compound	symmetry	system	functional	result
Ti5Pt3	Cmmm, No. 65	neutral Ti monovacancy (VTi) (site 1 of 3), calculated in a cell of 32 atoms	PBEsol	electronic DOS in a window of about ±0.4 eV centered on the Fermi energy 1.272 states/eV per atom
TaPtSe3Te	Cm, No. 8	free-standing 2D crystal, thickness of 3 layers	HSE06+D3(BJ)	electronic DOS in a window of about ±0.2 eV centered on the Fermi energy 0.453 states/eV per atom